Computed values

DFT (PBE) run on TaWMoN3 (R3), neutral C interstitial, 24-atom cell, from the pure elements finished: E_form = 3.72 eV
r2SCAN+rVV10 run on Ta2NbIr (Fm-3m, no. 225), point defect V_Ir[0], 32-atom supercell, referenced to the pure elements (remark: doubtful: it includes the strain energy of another functional's geometry) finished: E_form = 5.31 eV
DFT (PBEsol) run on stishovite (SiO2) (P42/mnm, no. 136), point defect V_O[0], 24-atom supercell, O-rich conditions finished: E_form = 6.55 eV
PET-MAD-S 1.6 (machine-learned potential) run on Ta2Nb3N5 (P-6m2), neutral Ta vacancy, 40-atom cell, from the pure elements finished: E_form = 3.00 eV